Simulation summary

When Ba3Sb2 (phase not stated) is measured, the formation enthalpy is -733 kJ/mol. DFT (r2SCAN) predicts that Ba3Sb2 in P-3m1, no. 164 has an energy of formation of -1.3 eV/atom. OFR2 gives In2GeS in I-42d an energy of formation of -0.3 eV/atom. DFT-PBEsol predicts that CsCa2InCl6 in R3, no. 146 has an energy of formation of -2.1 eV/atom. DFT-PBEsol gives GdNbO4 in I41/amd, no. 141 an energy of formation of -3.1 eV/atom.